Al<sub>2</sub>Li<sub>3</sub>Ge<sub>3</sub> (P6<sub>3</sub>/mcm, no. 193) | r²SCAN | magnetic moment: 0.00 μB/atom
MgCu2Zn (Fm-3m) | r²SCAN | formation energy: -0.09 eV/atom
Sc4In2O9 (P321) | HSE06 | magnetic moment: 0.00 μB/atom
WRuOs (Ama2) | r²SCAN | formation energy: 0.06 eV/atom
BaLa2In2O7 (P42/mnm) | HSE06 | formation energy: -2.61 eV/atom
Ba<sub>7</sub>O<sub>6</sub> (I4/mmm, no. 139) | r²SCAN | least plasma energy over polarisations: 1.14 eV | ratio of the second-greatest to the greatest of the three principal plasma energies: 1 | share of sunlight that a flat surface absorbs: 79 % | plasmonic quality −ε1/ε2 at 1550 nm: 1.04 | reflectance at 1550 nm: 40 % | contrast of the reflectance between polarisations at 1550 nm: 45 points
SiP (Pm, no. 6), (10-2) face | r²SCAN (remark: may be polar) | surface energy: 0.78 J/m2
MnLu<sub>2</sub>O<sub>4</sub> (Fd-3m, no. 227), temperature: 300, grain: 50 | Boltzmann equation in PET-OMat, on a structure that the potential relaxed and DFT didn't | mean lattice thermal conductivity at 300 K by the Boltzmann equation in a learned potential: 11.42 W/(m K) | lattice thermal conductivity in its best direction at 300 K by the Boltzmann equation in a learned potential: 11.42 W/(m K) | lattice thermal conductivity in its worst direction at 300 K by the Boltzmann equation in a learned potential: 11.42 W/(m K) | ratio of the best direction's lattice thermal conductivity to the worst's at 300 K by the Boltzmann equation in a learned potential: 1.00 | mean lattice thermal conductivity with one isotope of each element at 300 K by the Boltzmann equation in a learned potential: 11.42 W/(m K) | mean width of the phonons, as a share of their frequency, at 300 K by the Boltzmann equation in a learned potential: 2.17 %
CuYSi (P6<sub>3</sub>/mmc, no. 194), spin-orbit: if heavy | phonons alone in r²SCAN, at 300 K | phonon-limited resistivity at 300 K in r2SCAN, with any correction for spin-orbit coupling: 46.16 μΩ cm | mean free path of electrons at 300 K in r2SCAN, with any correction for spin-orbit coupling: 8.4 nm
CuAg<sub>2</sub>SbTe<sub>4</sub> (I-42m, no. 121) | the Boltzmann equation for a metal (r²SCAN, scaled by Ziman's formula, with PBEsol's spin-orbit correction) | phonon-limited resistivity at 77 K by Ziman's formula in r2SCAN, with any correction for spin-orbit coupling: 30.19 μΩ cm
SnRh<sub>3</sub>Fe<sub>2</sub> (Cmmm, no. 65) | r²SCAN | bulk modulus: 201 GPa
CrSc<sub>2</sub>LaTe<sub>6</sub> (Cmc2<sub>1</sub>, no. 36) | r²SCAN | strongest infrared line: 186 cm⁻¹ | strength of the strongest infrared line: 1347 km/mol per formula unit | strength per volume of all the infrared lines: 10.99 km/mol per Å³ | share of the strongest infrared line in the strength of all: 37 % | highest vibration at Γ, without the longitudinal shift: 246 cm⁻¹
IrLaCa<sub>3</sub> (Pm-3m, no. 221) | r²SCAN | volume: 34.2 Å³/atom
BiSmO<sub>3</sub> (R-3, no. 148), carriers: electrons | full matrix elements in PBEsol, on HSE06's bands | electron mobility from full matrix elements: 44 cm²/(V s)
PtRaH<sub>3</sub> (C2/c, no. 15) | DD-r²SCANH with spin-orbit coupling | calculated band gap: 2.03 eV
SnMgLi<sub>2</sub>Se<sub>4</sub> (I-4m2, no. 119) | r²SCAN+rVV10 | density: 4.70 g/cm³ | energy above competing phases: 68 meV/atom | cohesive energy: 3.43 eV/atom | states at Fermi level: 0.10 per eV per atom [observed: SnMgLi2Se4 (orthorhombic): density 3.867 g/cm³ (calculated from X-ray cell)]
Sc<sub>4</sub>Lu<sub>2</sub>SiS<sub>5</sub> (C2/m, no. 12) | r²SCAN | calculated band gap: 0.00 eV
Re3Ru2OsB9 (R3m) | r²SCAN | volume: 9.5 Å³/atom
BN (F-43m) | r²SCAN+rVV10 | density: 3.51 g/cm³ | energy above competing phases: 22 meV/atom | cohesive energy: 6.94 eV/atom [observed: density 3480 kg/m³ (cubic (β)), cohesive energy 309 kcal/mol (cubic, four-coordinate structure)]
Heusler MnFe<sub>2</sub>Si, (110) face | r²SCAN | surface energy: 2.29 J/m2
Al<sub>2</sub>CuS<sub>4</sub> (Fd-3m, no. 227), (211) face | r²SCAN | surface energy: 0.41 J/m2
AgCuAsP<sub>3</sub> (P2<sub>1</sub>/c, no. 14) | r²SCAN's bands fitted to HSE06's (with spin-orbit coupling) | band gap of the bands used, in HSE06 with spin-orbit coupling: 1.00 eV
AlZnNi<sub>3</sub>Ge<sub>5</sub> (Immm, no. 71) | PBEsol | formation energy: -0.23 eV/atom
Sn<sub>2</sub>ZnIr<sub>2</sub> (Pmmn, no. 59) | PBEsol | magnetic moment: 0.00 μB/atom